DFT results

LDA against the same structure relaxed again predicts that NbIrGe (space group Pnma) (compare: structure) has an energy in LDA above the lower structure in its try's report of 35 meV per atom.